Simulation summary

| Compound | Symmetry | Case | Functional | Bader charge on Ge for defect charge state q = +1 [e] | Bader charge on Ge for defect charge state q = -1 [e] |
|---|---|---|---|---|---|
| rhombohedral Bi2Se3 | R-3m, #166 | Ge_Bi center | r2SCAN+rVV10 | 1.00 | 0.70 |